First-principles data

formula & symmetry & case & theory & remark & CBM effective mass [m_e] & experiment \\
\hline
NaLiNb2O6 & R3 & +0.8% biaxial strain in the (11-20) plane & revPBE & - & 1.40 & - \\
ordered Sn0.25Ge0.25Si0.5O2 & Imm2, orthorhombic & - & r2SCAN meta-GGA & - & 0.33 & - \\
SnO2 & C2221 & - & r2SCAN meta-GGA & - & 0.46 & SnO2 (P42/mnm): electron mass = 0.3 m_e (density-of-states) \\
tantalum pentoxide & Cmmm, orthorhombic & -1.5% uniaxial deformation along [100] & PW91 & doubtful & 0.41 & - \\
CsAuAgCl3 & Ama2, orthorhombic & - & PBE+D4 & - & 0.83 & - \\
chalcopyrite lithium gallium telluride & I-42d, tetragonal & - & DFT (PBEsol) & doubtful & 0.50 & - \\
CsLuC2O6 & C2/c, monoclinic & -1% uniaxial deformation along [100] & DFT (PBEsol) & - & 1.04 & - \\
silicon phosphide & - & two-dimensional (2D) nanosheet, isotropic in-plane strain of -2% & r2SCAN meta-GGA & doubtful & 0.84 & - \\
BaPbTi2O6 & Pmm2, orthorhombic & - & DFT (PBEsol) & doubtful & 0.67 & - \\
BaSrZr2O6 & Amm2 & +1.2% uniaxial strain along [001] & DFT-LDA & - & 0.51 & - \\
SrBrI & - & two-dimensional (2D) nanosheet & DFT (PBEsol) & - & 0.66 & - \\
Li2PdP2O7 & Imma & +1.5% uniaxial strain along [100] & DFT (PBE) & - & 3.49 & - \\
wurtzite silicon carbide & - & -2.25% strain along the [11-20] axis, no transverse cell relaxation & WC & - & 0.35 & unstrained SiC (phase not stated): electron mass = 0.6 m_e \\
Pb2TiSnO6 & I4mm, tetragonal & - & DFT (PBEsol) & - & 0.32 & - \\
GeSi2O6 & C222 & - & mBJ & - & 0.63 & - \\
RbSbO2 & C2/c, monoclinic & - & DFT (PBE) & - & 1.06 & - \\
anti-K2NiF4-type Ca4P2O & - & +1.5% (110) biaxial strain & DFT-LDA & - & 0.27 & - \\
CaAl2HfO6 & P4/mmm, tetragonal & - & DFT (PBEsol) & - & 0.55 & - \\
BaHgF4 & R-3m, rhombohedral & - & DFT-LDA & - & 0.56 & - \\
Sb2CO5 & Imm2, orthorhombic & - & PBE+D3(BJ) & - & 0.57 & - \\
AlB3N4 & P-6m2, hexagonal & - & PBE+D3(BJ) & - & 0.87 & - \\
PbSnO3 & Pm-3m & on the lattice of PbTiO3 & BLYP & - & 0.28 & - \\
arsenopyrite iron arsenic sulfide & - & -1% (100) biaxial strain & DFT-LDA & - & 2.54 & - \\
Rb2SrPbBr6 & P21/c & -3.6% uniaxial strain along [100], other dimensions held & DFT (PBE) & - & 0.39 & - \\